DFT results

Q: What does r2SCAN, static, by perturbation theory give for cristobalite-type boron arsenate?
A: The static Kurtz–Perry effective NLO coefficient dKP is 2.45 pm/V and the largest static nonlinear optical coefficient d for parallel polarisations is 3.35 pm/V.